{"formula": "rock-salt ZrN(001) / bcc W(110) junction", "case": "stack order bottom → top, 4:6 coincidence-lattice match, strained by at most 1.8%, twist angle 11° between consecutive crystals' close-packed rows", "xc": "r²SCAN", "remark": "an idealized interface", "net Bader charge per area of the lower ZrN [e/nm²]": 1.6, "net Bader charge per area of the upper W [e/nm²]": -1.6}